First-principles data

scalar-relativistic r2SCAN run on isolated neutral S–Au diatomic system, pair energy minus the sum of the isolated-atom energies, lowest state found (remark: not checked against measurements) finished: interaction energy at a separation of 1.3 Å = 31.08 eV, interaction energy at a separation of 1.4 Å = 18.31 eV, interaction energy at a separation of 1.5 Å = 9.999 eV, interaction energy at a separation of 1.6 Å = 4.636 eV, interaction energy at a separation of 1.8 Å = -0.837 eV, interaction energy at a separation of 2 Å = -2.664 eV
scalar-relativistic r2SCAN run on an isolated pair of neutral Mo and Hg atoms, lowest electronic state found, relative to the separate atoms (remark: not checked against measurements) finished: interaction energy at a separation of 2.6 Å = -0.094 eV, interaction energy at a separation of 2.8 Å = -0.287 eV
scalar-relativistic Hartree-Fock run on isolated neutral Si–Co diatomic system, pair energy minus the sum of the isolated-atom energies, lowest state found (remark: not checked against measurements) finished: interaction energy at a separation of 0.5 Å = 756.9 eV, interaction energy at a separation of 0.6 Å = 438.2 eV, interaction energy at a separation of 0.7 Å = 264.0 eV, interaction energy at a separation of 0.8 Å = 156.3 eV, interaction energy at a separation of 0.9 Å = 94.14 eV, interaction energy at a separation of 1 Å = 58.83 eV
scalar-relativistic LDA run on an isolated pair of neutral In and Bi atoms, lowest electronic state found, relative to the separate atoms (remark: not checked against measurements; lacks spin-orbit coupling, which matters here) finished: interaction energy at a separation of 2 Å = 2.375 eV, interaction energy at a separation of 2.2 Å = -0.394 eV, interaction energy at a separation of 2.4 Å = -1.578 eV, interaction energy at a separation of 2.6 Å = -2.084 eV
scalar-relativistic CCSD(T) run on isolated neutral Mn–Ir diatomic system, pair energy minus the sum of the isolated-atom energies, lowest state found (remark: not checked against measurements; lacks spin-orbit coupling, which matters here; less sure, as one determinant describes the pair poorly) finished: interaction energy at a separation of 1.8 Å = 0.670 eV
scalar-relativistic MP2 run on an isolated pair of neutral Si and Sr atoms, lowest electronic state found, relative to the separate atoms (remark: not checked against measurements) finished: interaction energy at a separation of 1.2 Å = 52.26 eV, interaction energy at a separation of 1.3 Å = 35.03 eV, interaction energy at a separation of 1.4 Å = 23.61 eV, interaction energy at a separation of 1.5 Å = 16.06 eV, interaction energy at a separation of 1.6 Å = 11.03 eV, interaction energy at a separation of 1.8 Å = 5.344 eV
scalar-relativistic Hartree-Fock run on isolated neutral H–Zr diatomic system, pair energy minus the sum of the isolated-atom energies, lowest state found (remark: not checked against measurements) finished: interaction energy at a separation of 1.2 Å = 3.326 eV, interaction energy at a separation of 1.3 Å = 1.409 eV, interaction energy at a separation of 1.4 Å = 0.054 eV, interaction energy at a separation of 1.5 Å = -0.876 eV
scalar-relativistic Hartree-Fock run on isolated neutral Cl–W diatomic system, pair energy minus the sum of the isolated-atom energies, lowest state found (remark: not checked against measurements) finished: interaction energy at a separation of 0.3 Å = 7343.4 eV, interaction energy at a separation of 0.35 Å = 4908.7 eV, interaction energy at a separation of 0.4 Å = 3397.5 eV, interaction energy at a separation of 0.45 Å = 2392.3 eV, interaction energy at a separation of 0.5 Å = 1714.8 eV, interaction energy at a separation of 0.6 Å = 943.0 eV
scalar-relativistic PBE0 run on an isolated pair of neutral B and P atoms, lowest electronic state found, relative to the separate atoms (remark: not checked against measurements) finished: interaction energy at a separation of 0.7 Å = 82.10 eV, interaction energy at a separation of 0.8 Å = 53.49 eV, interaction energy at a separation of 0.9 Å = 34.71 eV, interaction energy at a separation of 1 Å = 21.31 eV, interaction energy at a separation of 1.1 Å = 11.79 eV, interaction energy at a separation of 1.2 Å = 5.394 eV
scalar-relativistic LDA run on isolated neutral Kr–Ru diatomic system, pair energy minus the sum of the isolated-atom energies, lowest state found (remark: not checked against measurements) finished: interaction energy at a separation of 0.3 Å = 9703.9 eV, interaction energy at a separation of 0.4 Å = 4590.7 eV, interaction energy at a separation of 0.45 Å = 3285.0 eV, interaction energy at a separation of 0.5 Å = 2338.7 eV, interaction energy at a separation of 0.6 Å = 1277.8 eV, interaction energy at a separation of 0.7 Å = 760.5 eV
scalar-relativistic ωB97M-V run on isolated neutral Pd–W diatomic system, pair energy minus the sum of the isolated-atom energies, lowest state found (remark: not checked against measurements) finished: interaction energy at a separation of 0.9 Å = 393.9 eV, interaction energy at a separation of 1 Å = 237.1 eV
scalar-relativistic CCSD(T) run on isolated neutral Li–Bi diatomic system, pair energy minus the sum of the isolated-atom energies, lowest state found (remark: not checked against measurements) finished: interaction energy at a separation of 0.125 Å = 10160.8 eV, interaction energy at a separation of 0.15 Å = 7206.5 eV, interaction energy at a separation of 0.2 Å = 4021.3 eV, interaction energy at a separation of 0.25 Å = 2503.9 eV, interaction energy at a separation of 0.3 Å = 1666.3 eV, interaction energy at a separation of 0.35 Å = 1148.6 eV
scalar-relativistic CCSD(T) run on an isolated pair of neutral Tc and W atoms, lowest electronic state found, relative to the separate atoms (remark: not checked against measurements; lacks spin-orbit coupling, which matters here; less sure, as one determinant describes the pair poorly) finished: interaction energy at a separation of 1.8 Å = -2.846 eV
scalar-relativistic PBE0 run on isolated neutral Fe–Sn diatomic system, pair energy minus the sum of the isolated-atom energies, lowest state found (remark: not checked against measurements) finished: interaction energy at a separation of 1.3 Å = 42.82 eV, interaction energy at a separation of 1.4 Å = 27.70 eV, interaction energy at a separation of 1.5 Å = 17.71 eV, interaction energy at a separation of 1.6 Å = 11.20 eV, interaction energy at a separation of 1.8 Å = 3.514 eV, interaction energy at a separation of 2 Å = 0.142 eV
scalar-relativistic ωB97M-V run on isolated neutral Ne–Zr diatomic system, pair energy minus the sum of the isolated-atom energies, lowest state found (remark: not checked against measurements) finished: interaction energy at a separation of 0.5 Å = 830.3 eV, interaction energy at a separation of 0.6 Å = 472.7 eV, interaction energy at a separation of 0.7 Å = 271.2 eV, interaction energy at a separation of 0.8 Å = 162.3 eV, interaction energy at a separation of 0.9 Å = 101.9 eV, interaction energy at a separation of 1 Å = 66.59 eV
scalar-relativistic MP2 run on an isolated pair of neutral Al and Ru atoms, lowest electronic state found, relative to the separate atoms (remark: not checked against measurements) finished: interaction energy at a separation of 2 Å = -2.180 eV
scalar-relativistic ωB97M-V run on an isolated pair of neutral H and Bi atoms, lowest electronic state found, relative to the separate atoms (remark: not checked against measurements) finished: interaction energy at a separation of 0.3 Å = 568.4 eV, interaction energy at a separation of 0.35 Å = 395.1 eV, interaction energy at a separation of 0.4 Å = 281.4 eV, interaction energy at a separation of 0.45 Å = 204.5 eV
scalar-relativistic Hartree-Fock run on isolated neutral B–V diatomic system, pair energy minus the sum of the isolated-atom energies, lowest state found (remark: not checked against measurements) finished: interaction energy at a separation of 0.35 Å = 738.1 eV, interaction energy at a separation of 0.4 Å = 530.0 eV, interaction energy at a separation of 0.45 Å = 393.9 eV, interaction energy at a separation of 0.5 Å = 299.2 eV, interaction energy at a separation of 0.6 Å = 174.1 eV, interaction energy at a separation of 0.7 Å = 99.65 eV
scalar-relativistic ωB97M-V run on an isolated pair of neutral As and Ru atoms, lowest electronic state found, relative to the separate atoms (remark: not checked against measurements) finished: interaction energy at a separation of 1.3 Å = 38.06 eV, interaction energy at a separation of 1.4 Å = 22.36 eV, interaction energy at a separation of 1.5 Å = 12.42 eV, interaction energy at a separation of 1.6 Å = 6.162 eV, interaction energy at a separation of 1.8 Å = 0.003 eV, interaction energy at a separation of 2 Å = -2.000 eV
scalar-relativistic ωB97M-V run on an isolated pair of neutral F and Cr atoms, lowest electronic state found, relative to the separate atoms (remark: not checked against measurements) finished: interaction energy at a separation of 0.4 Å = 916.9 eV, interaction energy at a separation of 0.45 Å = 653.6 eV, interaction energy at a separation of 0.5 Å = 463.7 eV, interaction energy at a separation of 0.6 Å = 241.7 eV, interaction energy at a separation of 0.7 Å = 133.9 eV, interaction energy at a separation of 0.8 Å = 78.70 eV
scalar-relativistic PBE0 run on isolated neutral Pd–Ag diatomic system, pair energy minus the sum of the isolated-atom energies, lowest state found (remark: not checked against measurements) finished: interaction energy at a separation of 0.35 Å = 8483.8 eV, interaction energy at a separation of 0.4 Å = 5819.9 eV, interaction energy at a separation of 0.45 Å = 4170.6 eV, interaction energy at a separation of 0.5 Å = 3089.0 eV, interaction energy at a separation of 0.6 Å = 1762.0 eV, interaction energy at a separation of 0.7 Å = 1006.6 eV
scalar-relativistic r2SCAN run on isolated neutral H–W diatomic system, pair energy minus the sum of the isolated-atom energies, lowest state found (remark: not checked against measurements) finished: interaction energy at a separation of 0.3 Å = 498.2 eV, interaction energy at a separation of 0.35 Å = 342.2 eV, interaction energy at a separation of 0.4 Å = 243.2 eV
scalar-relativistic r2SCAN run on an isolated pair of neutral Sc and Br atoms, lowest electronic state found, relative to the separate atoms (remark: not checked against measurements) finished: interaction energy at a separation of 1.2 Å = 54.18 eV, interaction energy at a separation of 1.3 Å = 36.52 eV, interaction energy at a separation of 1.4 Å = 23.40 eV, interaction energy at a separation of 1.5 Å = 14.35 eV, interaction energy at a separation of 1.6 Å = 8.070 eV, interaction energy at a separation of 1.8 Å = 0.748 eV
scalar-relativistic LDA run on isolated neutral Au–Pb diatomic system, pair energy minus the sum of the isolated-atom energies, lowest state found (remark: not checked against measurements; lacks spin-orbit coupling, which matters here) finished: interaction energy at a separation of 2 Å = 0.693 eV, interaction energy at a separation of 2.2 Å = -2.344 eV, interaction energy at a separation of 2.4 Å = -3.354 eV
scalar-relativistic MP2 run on isolated neutral C–Al diatomic system, pair energy minus the sum of the isolated-atom energies, lowest state found (remark: not checked against measurements) finished: interaction energy at a separation of 0.7 Å = 81.39 eV, interaction energy at a separation of 0.8 Å = 52.69 eV, interaction energy at a separation of 0.9 Å = 35.12 eV, interaction energy at a separation of 1 Å = 23.24 eV, interaction energy at a separation of 1.1 Å = 14.84 eV, interaction energy at a separation of 1.2 Å = 9.013 eV
scalar-relativistic CCSD(T) run on homonuclear pair of neutral iridium atoms in isolation, pair energy minus the sum of the isolated-atom energies, lowest state found (remark: not checked against measurements; lacks spin-orbit coupling, which matters here) finished: interaction energy at a separation of 1.1 Å = 187.2 eV, interaction energy at a separation of 1.2 Å = 112.8 eV, interaction energy at a separation of 1.3 Å = 67.13 eV, interaction energy at a separation of 1.4 Å = 39.06 eV, interaction energy at a separation of 1.5 Å = 21.82 eV, interaction energy at a separation of 1.6 Å = 11.29 eV
scalar-relativistic MP2 run on isolated neutral Cu–Y diatomic system, pair energy minus the sum of the isolated-atom energies, lowest state found (remark: not checked against measurements; less sure, as one determinant describes the pair poorly) finished: interaction energy at a separation of 0.9 Å = 185.3 eV, interaction energy at a separation of 1 Å = 114.0 eV, interaction energy at a separation of 1.1 Å = 71.29 eV, interaction energy at a separation of 1.2 Å = 44.65 eV, interaction energy at a separation of 1.3 Å = 27.81 eV, interaction energy at a separation of 1.4 Å = 17.23 eV
scalar-relativistic r2SCAN run on isolated neutral H–Cu diatomic system, pair energy minus the sum of the isolated-atom energies, lowest state found (remark: not checked against measurements) finished: interaction energy at a separation of 0.6 Å = 30.01 eV, interaction energy at a separation of 0.7 Å = 15.94 eV, interaction energy at a separation of 0.8 Å = 7.936 eV, interaction energy at a separation of 0.9 Å = 3.178 eV, interaction energy at a separation of 1 Å = 0.326 eV, interaction energy at a separation of 1.1 Å = -1.355 eV
scalar-relativistic PBE0 run on isolated neutral P–S diatomic system, pair energy minus the sum of the isolated-atom energies, lowest state found (remark: not checked against measurements) finished: interaction energy at a separation of 1.5 Å = 0.625 eV, interaction energy at a separation of 1.6 Å = -2.143 eV, interaction energy at a separation of 1.8 Å = -4.337 eV
scalar-relativistic Hartree-Fock run on an isolated pair of neutral Be and Rh atoms, lowest electronic state found, relative to the separate atoms (remark: not checked against measurements) finished: interaction energy at a separation of 0.9 Å = 49.04 eV, interaction energy at a separation of 1 Å = 30.18 eV, interaction energy at a separation of 1.1 Å = 18.93 eV, interaction energy at a separation of 1.2 Å = 11.64 eV, interaction energy at a separation of 1.3 Å = 6.921 eV, interaction energy at a separation of 1.4 Å = 4.009 eV
scalar-relativistic Hartree-Fock run on an isolated pair of neutral Y and Pb atoms, lowest electronic state found, relative to the separate atoms (remark: not checked against measurements) finished: interaction energy at a separation of 0.35 Å = 10803.4 eV, interaction energy at a separation of 0.4 Å = 7452.6 eV, interaction energy at a separation of 0.45 Å = 5223.7 eV, interaction energy at a separation of 0.5 Å = 3737.5 eV, interaction energy at a separation of 0.6 Å = 2060.7 eV, interaction energy at a separation of 0.7 Å = 1218.1 eV
scalar-relativistic LDA run on an isolated pair of neutral Al and W atoms, lowest electronic state found, relative to the separate atoms (remark: not checked against measurements; lacks spin-orbit coupling, which matters here) finished: interaction energy at a separation of 0.9 Å = 174.0 eV, interaction energy at a separation of 1 Å = 111.5 eV, interaction energy at a separation of 1.1 Å = 71.05 eV, interaction energy at a separation of 1.2 Å = 45.16 eV, interaction energy at a separation of 1.3 Å = 28.82 eV, interaction energy at a separation of 1.4 Å = 18.40 eV